DFT results

We ran DFT-PBEsol on rutile IrO2 and found that its density of states within about 0.2 eV of the Fermi level is 0.477 states/eV per atom. When the (001) B1 ScSb surface (14.7-Å-thick slab) is calculated with PW91, the density of states within about 0.2 eV of the Fermi level is 0.178 states/eV per atom. We ran AM05 on Fe2CoMn in No. 123 and found that its density of states within about 0.2 eV of the Fermi level is 1.149 states/eV per atom, its spin polarisation near the Fermi level is 13.25 % and its largest spin moment on one atom is 2.273 μB. When Ni2CuSn in Ama2 is calculated with DFT-PBEsol, the density of states within about 0.2 eV of the Fermi level is 0.582 states/eV per atom. When the (010) surface of PtPdSi2 in Pmc21 (18.2 Å film) is calculated with DFT (LDA), the density of states within about 0.2 eV of the Fermi level is 0.417 states/eV per atom. We ran DFT (LDA) on TiTaAl4 in No. 38 and found that its density of states within about 0.2 eV of the Fermi level is 0.409 states/eV per atom. We ran DFT-PBE on the (110) Fe2CoNiB2 surface in No. 42 (5.4-Å-thick slab) and found that its density of states within about 0.2 eV of the Fermi level is 0.787 states/eV per atom, its spin polarisation near the Fermi level is -51.50 % and its largest spin moment on one atom is 2.778 μB. We ran MS2 on LaAl4 in I4/mmm and found that its density of states within about 0.2 eV of the Fermi level is 0.477 states/eV per atom.